DFT results

Q: What does DD-RSH-CAM with spin-orbit coupling give for chalcopyrite BeGeAs2?
A: The computed excess of the smallest direct bandgap over the fundamental bandgap at the DD-RSH-CAM level is 0.38 eV.

Q: What does DD-RSH-CAM with spin-orbit coupling give for HfGeO4 in I4_1/a?
A: The computed excess of the smallest direct bandgap over the fundamental bandgap at the DD-RSH-CAM level is 0.05 eV.

Q: What does DD-RSH-CAM with spin-orbit coupling give for ordered Mg0.2Zn0.8O in P3m1?
A: The computed excess of the smallest direct bandgap over the fundamental bandgap at the DD-RSH-CAM level is 0.00 eV.

Q: What does DD-RSH-CAM give for 27R-SiC?
A: The computed excess of the smallest direct bandgap over the fundamental bandgap at the DD-RSH-CAM level is 1.29 eV.

Q: What does DD-RSH-CAM with spin-orbit coupling give for TlO(OH) in Pmn2_1?
A: The computed excess of the smallest direct bandgap over the fundamental bandgap at the DD-RSH-CAM level is 0.01 eV.

Task: estimate the DD-RSH-CAM with spin-orbit coupling result for orthorhombic CdSnO3.
Answer: computed excess of the smallest direct bandgap over the fundamental bandgap at the DD-RSH-CAM level 0.00 eV

Q: What does DD-RSH-CAM with spin-orbit coupling give for Ag2GeS3 in P2_1/c?
A: The computed excess of the smallest direct bandgap over the fundamental bandgap at the DD-RSH-CAM level is 0.19 eV.

Q: What does DD-RSH-CAM with spin-orbit coupling give for NaBiO2 in C2/c?
A: The computed excess of the smallest direct bandgap over the fundamental bandgap at the DD-RSH-CAM level is 0.00 eV.

Task: estimate the DD-RSH-CAM with spin-orbit coupling result for ilmenite ZnSnO3.
Answer: computed excess of the smallest direct bandgap over the fundamental bandgap at the DD-RSH-CAM level 0.10 eV

Task: estimate the DD-RSH-CAM with spin-orbit coupling result for triclinic BiTaO4.
Answer: computed excess of the smallest direct bandgap over the fundamental bandgap at the DD-RSH-CAM level 0.01 eV

Q: What does DD-RSH-CAM with spin-orbit coupling give for BaZnSiO4 in P6_3?
A: The computed excess of the smallest direct bandgap over the fundamental bandgap at the DD-RSH-CAM level is 0.04 eV.

Task: estimate the DD-RSH-CAM with spin-orbit coupling result for Ba2Y2O5 in C2/m.
Answer: computed excess of the smallest direct bandgap over the fundamental bandgap at the DD-RSH-CAM level 0.18 eV

Task: estimate the DD-RSH-CAM with spin-orbit coupling result for YSc3O6 in P2_1/m.
Answer: computed excess of the smallest direct bandgap over the fundamental bandgap at the DD-RSH-CAM level 0.00 eV

Q: What does DD-RSH-CAM with spin-orbit coupling give for NaYTe2 in R-3m?
A: The computed excess of the smallest direct bandgap over the fundamental bandgap at the DD-RSH-CAM level is 1.15 eV.

Q: What does DD-RSH-CAM with spin-orbit coupling give for Y2(CN2)3 in C2/m?
A: The computed excess of the smallest direct bandgap over the fundamental bandgap at the DD-RSH-CAM level is 0.22 eV.

Task: estimate the DD-RSH-CAM with spin-orbit coupling result for MgTeO4 in Cmcm.
Answer: computed excess of the smallest direct bandgap over the fundamental bandgap at the DD-RSH-CAM level 0.00 eV